## Ag2SiSe3 (space group P21/c), -3.6% uniaxial strain along [010], other dimensions held
HSE results
average distance from each atom to its closest neighbor: 2.387 Å
shortest Si–neighbor distance in the first coordination shell: 2.235 Å
maximum distance from Si to its first-shell neighbors: 2.319 Å